When the Σ3(55-1)/(117)[1-10] asymmetric tilt GB in bcc W is calculated with r2SCAN meta-GGA, the shortest W-W distance is 2.51 Å.